DFT results

S on Si's site in diamond cubic Si (Fd-3m) (net spin 1 μB at charge +1 and 0 μB at charge 0) was studied in HISS + one-dimensional multiphonon theory with HSE06 coupling (remark: from an extrapolated curve; other routes probably dominate; such values missed their lab check badly, and real capture can be far faster), where its direct nonradiative multiphonon electron capture cross section at T = 300 K, initial charge state +1 equals 1.9e-16 cm².
Within r2SCAN with semicore states, an O atom (bonded to 2 In and 1 Zn at 2.01 to 2.14 Å) in amorphous In-Ga-Zn-O (In:Ga:Zn = 2:1:1) (defect-free, quenched sample 6) (remark: such values missed their lab check; a learned potential made the glass) is found to have a C_Q (e²qQ/h) of ¹⁷O of -3.55 MHz.
Within r²SCAN, gadolinium-doped ZrO2 in the polar Pca2_1 phase, Gd on 6.25% of cation sites with compensating V_O on 1.56% of O sites (stress-free, one quasi-random Zr30Gd2O63 cell, uniform polarization reversal through the tetragonal structure) (remark: not checked against measurements) is found to have a ferroelectric switching barrier of 27.2 meV per formula unit, a relative energy of the reversed state (initial state = 0, dopants not redistributed) of 15.0 meV per formula unit and a Psp (half the switching charge along c) of 46.1 μC/cm².
Mo(cyclo-CCHCHCHCH)(CH2CHCH2)(CO)2* → Mo(CH2CHCH2)(CO)2* + cyclo-CCHCHCHCH* on Mo(111) was studied in r2SCAN+rVV10//rev-vdW-DF2 (remark: the same calculation in rev-vdW-DF2 missed its lab check; the saddle has no imaginary mode on a rigid slab; the barrier may be far too high, as the path may not begin at the reactant's lowest pose), where its ETS − EIS, with the adsorbed reactant as initial state equals 0.47 eV.